First-principles data

AlBN2 (Pc, no. 7), uniaxial strain ∥ [001]: +0.5% by rev-vdW-DF2 => calculated band gap 2.70 eV
Pb4S2SeTe (C2/m) by DFT (LDA) (remark: doubtful: it includes the strain energy of another functional's geometry) => formation energy -0.50 eV/atom